DFT results

formula & symmetry & system & method & largest shift of a host atom [Å] \\
\hline
NaBiSe2 & R3m & neutral Se interstitial, 32-atom cell & PBEsol & 0.123 \\
rhombohedral Cd6Se5Te & R3, No. 146 & neutral native Te interstitial (Te_i), supercell size: 24 atoms & PBEsol & 1.661 \\